Simulation summary

compound & space group & case & method & remark & result \\
\hline
Ge13Si3 & R3m & Al incorporated on the Ge sublattice (Al_Ge) (site 9 of 13), site fraction 1/39 & DFT (PBEsol) & doubtful: it relaxed to a cell whose proportions differ from the given one's by over 8% & substitution energy 0.32 eV \\
CdLi2Se3SiTe & Cm & - & HSE12 & - & computed band gap 2.71 eV \\
Au3Ag7Sn & P3m1 & neutral Au-on-Ag antisite (next to 7 Ag, 2 Au and 2 Sn), 33-atom cell, from the pure elements & r2SCAN meta-GGA & - & formation energy -0.17 eV \\
CuGaZr & P-6m2 & Sc incorporated on the Zr sublattice (Sc_Zr) (site 1 of 2), site fraction 1/12 & r2SCAN meta-GGA & - & lattice constant a 4.155 Å; lattice constant c 6.625 Å; mean distance from the doped site to its 14 nearest neighbours 2.940 Å; change in volume per atom 0.005 % \\